According to RPBE on rescaled r²SCAN geometries, interstitial Br in Al3Sc (Pm-3m) (Br takes a site of Al and pushes that atom out, under 1 bar each of HBr and H2, if no compound forms) (remark: not checked against measurements) has a log10 of the solubility in Br atoms per host atom (100 °C) of -67.8, a log10 of the solubility in Br atoms per host atom (400 °C) of -39.5 and a log10 of the solubility in Br atoms per host atom (800 °C) of -26.2.
According to RPBE on rescaled r²SCAN geometries, interstitial Br in WN (Pm-3m) (Br takes a site of N and pushes that atom out, under 1 bar of Br2, if no compound forms) (remark: not checked against measurements; the lowest interstitial has a host atom off its site, which may take a high barrier to reach; in the undisturbed crystal it would dissolve less, bind to vacancies much more strongly and perhaps move faster; the small cell strains the interstitial, raising its energy) has a log10 of the solubility in Br atoms per host atom (100 °C) of -79.8, a log10 of the solubility in Br atoms per host atom (400 °C) of -46.0 and a log10 of the solubility in Br atoms per host atom (800 °C) of -30.3.
According to r²SCAN+rVV10 on rescaled r²SCAN geometries, interstitial bromine (Brᵢ) in aluminum (Fm3̄m, No. 225) (under 1 bar each of HBr and H2, if no compound forms) (remark: not checked against measurements; the small cell strains the interstitial, raising its energy) has a log10 of the solubility in Br atoms per host atom (100 °C) of -76.2, a log10 of the solubility in Br atoms per host atom (400 °C) of -44.4 and a log10 of the solubility in Br atoms per host atom (800 °C) of -29.6.